When La4PtAu3Ge8 (Cm) is calculated with PET-MAD-S 1.6 (machine-learned potential), the bulk modulus B is 79 GPa. We ran DFT (PBEsol) on orthorhombic In2CrSe4 (Imma) and found that its enthalpy of formation is -0.45 eV/atom. We ran HLE17 on hexagonal TaAs(10-10) (P6_3/mmc) (t_film = 8.7 Å) and found that its calculated bandgap energy is 0.00 eV. When a neutral Sn vacancy defect in tetragonal SnAuPd2 (P4/mmm) (32-atom host supercell, chemical potentials taken from the elemental phases) is calculated with DFT (PBEsol), the E_form is 1.31 eV.